DFT results

| compound | symmetry | functional | remark | compression modulus [GPa] |
|---|---|---|---|---|
| V4AlSe8 | F-43m, #216 | DFT-PBEsol | - | 74 |
| CrZrCN | R3m, #160 | DFT-PBEsol | not the ground state | 235 |